First-principles data

According to PBEsol, IrCoNi2Al4 [Fmmm] has a calculated band gap of 0.00 eV.